First-principles data

Rh2CrGa (P4/mmm, tetragonal); r2SCAN; Rh–Cr nearest-neighbor distance: 2.61 Å; Rh–Ga nearest-neighbor distance: 2.61 Å
Mn2GaS4 (Fd-3m, cubic); r2SCAN; d ln μ/d ln V of the magnetic moment μ: 0.20; B: 85.2 GPa
SrPt2SbAs (P4/nmm, tetragonal); r2SCAN; ρλ along the worst axis: 53.4 ×10⁻¹⁶ Ω m²
Rh4IrCu (C2/m, monoclinic); r2SCAN; μ0M: 0.22 T; P(EF): -7 %